Calculations on Li(110)/Pt₂Si(101) with r2SCAN+rVV10 yield an ideal work of separation of 2.57 J m⁻², a shortest nearest-neighbor distance across the interface of 2.47 Å and a work function difference (Li minus Pt₂Si) of -1.84 eV.
With r2SCAN+rVV10, we obtain for ZrSiO₄(100)/BAs(111)A, coincidence cell 2 an ideal work of separation of 1.35 J m⁻², a shortest nearest-neighbor distance across the interface of 1.48 Å and an interfacial dipole energy of 0.0265 eV.
With r2SCAN+rVV10, we obtain for bilayer AgCN2H3 a W_sep of 0.365 J m⁻², an interfacial shear stiffness of 16.6 GPa/nm and an interlayer distance between facing atomic planes of 1.79 Å.
With r2SCAN+rVV10, we obtain for NbGa₃(001)/Au(100), coincidence cell 2 an ideal work of separation of 2.70 J m⁻², a shortest nearest-neighbor distance across the interface of 2.58 Å and a work function difference (NbGa₃ minus Au) of -0.816 eV.
Calculations on TaTe₄(100)/TiC(100) with r2SCAN+rVV10 yield an ideal work of separation of 0.662 J m⁻², a shortest nearest-neighbor distance across the interface of 2.24 Å and a work function difference (TaTe₄ minus TiC) of 0.275 eV.
With r2SCAN+rVV10, we obtain for rhombohedral Ga₂O₃(011̄2)/GaP(110) an ideal work of separation of 0.987 J m⁻², a shortest nearest-neighbor distance across the interface of 1.67 Å and an interfacial dipole energy of -1.01 eV.
Calculations on YCu₅(101̄0)/ZrTe₂(0001) with r2SCAN+rVV10 yield an ideal work of separation of 1.49 J m⁻², a shortest nearest-neighbor distance across the interface of 2.59 Å and a work function difference (YCu₅ minus ZrTe₂) of -1.58 eV.
Calculations on VN(100)/Ac(100) with r2SCAN+rVV10 yield an ideal work of separation of 1.78 J m⁻², a shortest nearest-neighbor distance across the interface of 2.53 Å and a work function difference (VN minus Ac) of 1.18 eV.
Calculations on P4/mmm BaNb4O6(001) on P6/mmm BaAg5(0001) with r2SCAN+rVV10 yield an ideal work of separation of 1.56 J m⁻², a shortest nearest-neighbor distance across the interface of 2.71 Å and a work function difference (BaNb₄O₆ minus BaAg₅) of 0.144 eV.
Calculations on P-3m1 BaMg2P2(10-11) on Pnma BeAl2O4(100) with r2SCAN+rVV10 yield an ideal work of separation of 1.66 J m⁻², a shortest nearest-neighbor distance across the interface of 1.97 Å and an interfacial dipole energy of -0.365 eV.
Calculations on Pm-3m TiIr3(100) on P-6m2 MoC(10-10) with r2SCAN+rVV10 yield an ideal work of separation of 5.72 J m⁻², a shortest nearest-neighbor distance across the interface of 1.90 Å and a work function difference (TiIr₃ minus MoC) of -0.279 eV.
With r2SCAN+rVV10, we obtain for TiSi(110)/Cu(110), coincidence cell 4 an ideal work of separation of 3.27 J m⁻², a shortest nearest-neighbor distance across the interface of 2.38 Å and a work function difference (TiSi minus Cu) of -0.465 eV.
Calculations on Na(111)/Fe₃Si(111) with r2SCAN+rVV10 yield an ideal work of separation of 1.57 J m⁻², a shortest nearest-neighbor distance across the interface of 2.93 Å and a work function difference (Na minus Fe₃Si) of -2.20 eV.
Calculations on WC(101̄0)/Y₃Ge₅(001) with r2SCAN+rVV10 yield an ideal work of separation of 2.95 J m⁻², a shortest nearest-neighbor distance across the interface of 2.03 Å and a work function difference (WC minus Y₃Ge₅) of 1.07 eV.
Calculations on Al(111)/RuAl(111) with r2SCAN+rVV10 yield an ideal work of separation of 5.21 J m⁻², a shortest nearest-neighbor distance across the interface of 2.39 Å and a work function difference (Al minus RuAl) of -0.407 eV.
Calculations on YPt₂(111)/Nb₂O₅(100) with r2SCAN+rVV10 (remark: this method failed a lab check: work of separation) yield an ideal work of separation of 3.03 J m⁻².